* reduced-density amorphous InGaZnO₄ (ρ = 5.53 g cm⁻³), Ga atom (neighbours O at 1.89, 1.90, 1.92, 1.95 and 1.95 Å; nearest metal Zn at 2.72 Å), defect-free, melt-quenched sample 7: HSE06 ΔSCF on r2SCAN geometries (remark: not checked against measurements; a learned potential made the glass) ΔEB(Ga 2p) with respect to the pristine-film Ga average -0.14 eV
* a-InGaZnO (In:Ga:Zn = 1:1:2), Zn atom (neighbours O at 1.88, 1.92 and 1.97 Å; nearest metal In at 3.00 Å; 2.42 Å from the defect) at an O vacancy (charge +1; the missing O was bonded to 1 In and 2 Zn; nearest metals Zn at 1.9 Å, In at 2.0 Å, Zn at 2.4 Å, Zn at 2.8 Å and In at 3.4 Å): HSE06 on r2SCAN geometries (remark: not checked against measurements; a learned potential made the glass; the isotropic part lacks core polarization; this form is never the stable one in HSE06) isotropic value of the ⁶⁷Zn hyperfine A tensor 21.9 MHz, ⁶⁷Zn hyperfine principal value (smallest in magnitude) 18.9 MHz, principal ⁶⁷Zn HFCC (middle in magnitude) 20.3 MHz, ⁶⁷Zn HFC tensor principal value of greatest magnitude 26.7 MHz
* the aqueous cleavage of the Si-Si bond of SiH2(SiH3)-SiH3 (a cluster model of silicon) by F⁻, 3 further explicit waters, etchant at 1 mol/L, associative path: ωB97M-V/C-PCM//B3LYP-D4 (remark: this method missed its lab check) free energy of the pre-reaction complex with respect to the isolated reactants at 25 °C 42.4 kJ mol⁻¹, G(TS1) − G(separated reactants) for Si–F formation at 25 °C 63.1 kJ mol⁻¹, G_rel of the 1st intermediate (adduct, T = 25 °C, referenced to separated reactants) 55.0 kJ mol⁻¹, free energy of intermediate 2, with the bond cleaved and a new group on the centre, relative to the isolated reactants at 25 °C 89.6 kJ mol⁻¹, free energy of the third transition state (Si–O bond forming, hydrogen transfer) with respect to the isolated reactants at 25 °C 89.4 kJ mol⁻¹, relative free energy of the product complex (PC) at 25 °C, with the sum of the isolated reactants set to zero -33.7 kJ mol⁻¹
* single Cu adatom on the Co(0001) surface whose outermost layer is one-quarter Si: RPBE (remark: the added element's arrangement is assumed) minimum adatom–Co distance at the TS of the lowest-barrier hop 2.38 Å, adatom z coordinate at the saddle point of the easiest hop, with the clean surface's topmost atom at z = 0 1.92 Å, Bader charge at the saddle point of the lowest-barrier hop 0.04 e, absolute Hirshfeld spin moment of the adatom at the saddle point of the easiest hop 0.06 μ_B
* MoBr₃(ads) on the mixed Mo–Si termination of tetragonal MoSi₂(110): r2SCAN+rVV10//rev-vdW-DF2 (remark: the same calculation in rev-vdW-DF2 missed its lab check) adsorption energy (negative values indicate binding) -4.93 eV, energy of formation from Mo(s), HBr(g) and H₂(g) -4.49 eV
* subsurface H interstitial in Pd(100), most stable subsurface site at depths of 2.15 to 4.3 Å, 1.6 H per nm²: RPBE on rescaled rev-vdW-DF2 geometries (remark: the same calculation in rev-vdW-DF2 missed its lab check on pure metals) E_abs(H) vs. ½ H₂(g) (exothermic if < 0) 0.06 eV, energy difference ΔE with respect to H at the surface adsorption site 0.37 eV
* gas-phase reaction Ti(vinyl)Cl3 → TiHCl3 + C2H2: PBE0-D3(BJ) (remark: not checked against measurements) ΔH_298K for the reaction 214.0 kJ mol⁻¹, reaction entropy ΔSr (298 K, 1 bar) 134 J/(mol K)
* cubic C (space group Fd3̄m), shear displacement of 1/2[11̄0] across the (111) slip plane, shuffle set, 2% biaxial tensile strain in the slip plane: DFT-r2SCAN (remark: not checked against measurements) unstable stacking fault energy γ_usf with in-plane relaxation also allowed 8695 mJ/m², u_max/u_slip on the γ-line, relaxed both normal to the plane and sideways 0.5
* the reaction AlF2I* → AlF2* + I* on Al-terminated γ-TiAl(110): harmonic transition-state theory on r2SCAN+rVV10//rev-vdW-DF2 (remark: the same calculation in rev-vdW-DF2 missed its lab check on barriers; the slab's lower magnetic state isn't used) log₁₀ of the forward rate constant kf (s⁻¹) at 200 °C 9.7, log₁₀ of the forward rate constant kf (s⁻¹) at 300 °C 10.2, log₁₀ of the forward rate constant kf (s⁻¹) at 400 °C 10.6, log10 of the reverse rate coefficient in s⁻¹ per surface site at 300 °C, for unit coverages of the reacting species 12.4, common logarithm of the reaction probability per molecule striking the surface from the gas at 300 °C 0.0
* P4mm BaTiO₃(001) ferroelectric capacitor with SrO-terminated SrRuO₃(001) top and bottom electrodes in short circuit, abrupt interfaces, cubic-phase perovskite SrRuO₃ strained to match a single-domain, TiO₂-terminated film of 13 cation planes: LDA on r2SCAN+rVV10 geometries (remark: the same calculation in r2SCAN+rVV10 missed its lab check; a band edge may be pinned at the Fermi level; includes any change in the interface's bonding) electron barrier change ΔΦn upon polarization switching (away from the electrode minus toward it) 0.49 eV
* m-HfO₂, complex of N substituting for O and Al substituting for Hf, charge +1, spin 1/2, on the O site with 3 Hf at a mean 2.08 Å, about C1 symmetry, nucleus: O with 3 Hf at 2.05 to 2.13 Å, 2.64 Å from the atom with the most spin: DFT-HSE06 (remark: this charge is never the stable one) ¹⁷O HFC principal value Aii (lowest in magnitude) -10.0 MHz, principal component of A(¹⁷O) with the second-largest magnitude -10.1 MHz, ¹⁷O HFC principal value Aii (greatest in magnitude) -19.4 MHz, A_iso^core(¹⁷O) 2.10 MHz
* GaAs:Zn (F-43m, N_Zn = 6.9×10²⁰ cm⁻³, 3.12% of Ga sites), neutral dopants arranged periodically, fixed undoped r2SCAN cell, without spin-orbit interaction: TASK on r2SCAN geometries (remark: not checked against measurements) valence-band shift ΔEv relative to the undoped crystal, aligned at the host cores 0.085 eV, spectral weight retained by the valence band edge 98 %, Zn share of the VB edge 1.9 %, EC(doped) − EC(undoped) with the host cores aligned 0.059 eV, Bloch spectral weight of the CB edge 96 %, zinc character of the conduction band edge 0.4 %
* H-Ge(110) surface with each top Ge atom singly terminated, etch step (*Ge)(*GeH)2GeH + HF(g) + H2O(g) → (*Ge)(*GeH)2GeF + H2(g) + H2O(g) (HF replacing H, with H2O as the proton's relay), 1.36 nm² surface cell: HSE06-D3(BJ)//r2SCAN+rVV10 (remark: r2SCAN+rVV10 missed its lab check on barriers) E(TS) − E(adsorbed reactants) 1.69 eV, ΔETS vs. isolated reactants 1.04 eV, activation energy of the reverse reaction starting from the adsorbed products 1.63 eV
* zincite (ZnO), Au substituting for Zn, charge +2, spin 1/2, about Cs symmetry, nucleus: O with 1 Au at 2.02 Å and 3 Zn at 2.02 to 2.05 Å, 2.79 Å from the atom with the most spin: PBEsol on HSE06 geometries ¹⁷O isotropic hyperfine coupling constant -0.59 MHz, anisotropic ¹⁷O hyperfine coupling constant b (A∥ = a + 2b) -3.04 MHz, CQ(¹⁷O) -5.78 MHz, local spin population from Voronoi analysis 0.014 electrons
* monoclinic ZrO2 (space group P21/c), Si on Zr's site next to interstitial H, charge +1: DFT-r2SCAN (remark: such values missed their lab check) initial-state O 1s core-level binding energy shift relative to the pristine crystal for an atom 1.2 Å from the defect center 0.65 eV, initial-state O 1s core-level binding energy shift relative to the pristine crystal for an atom 1.9 Å from the defect center 0.78 eV, initial-state EB(defective) − EB(pristine) for O 1s, averaged over 2 atoms 2.2 Å from the defect center 0.68 eV, initial-state O 1s core-level binding energy shift relative to the pristine crystal for an atom 2.5 Å from the defect center -0.29 eV, initial-state O 1s core-level binding energy shift relative to the pristine crystal for an atom 2.6 Å from the defect center 0.76 eV, initial-state O 1s core-level binding energy shift relative to the pristine crystal for an atom 2.7 Å from the defect center -0.39 eV
* aqueous SiCl₂(OH)-Cl + H2O reaction (Si–Cl cleavage assisted by HF), explicit solvation by 3 further H2O, 1 mol dm⁻³ etchant, by an associative mechanism: LC-ωPBE-D3(BJ)/SMD//B3LYP-D4 (remark: this method missed its lab check) free energy of the pre-reaction complex with respect to the isolated reactants at 25 °C 26.8 kJ mol⁻¹, ΔG at 25 °C from the separated reactants to the first transition state (Si–O bond formation with hydrogen transfer) 51.9 kJ mol⁻¹, G_rel of the 1st intermediate (adduct, T = 25 °C, referenced to separated reactants) 33.6 kJ mol⁻¹, G(TS2, 2 H transfers) − G(separated reactants) at 25 °C 35.9 kJ mol⁻¹, G(INT2, adduct) − G(separated reactants) at 25 °C 19.0 kJ mol⁻¹, Gibbs free energy change from the isolated reactants to the third transition state (coupled Si-Cl cleavage and H transfer) at 25 °C 31.7 kJ mol⁻¹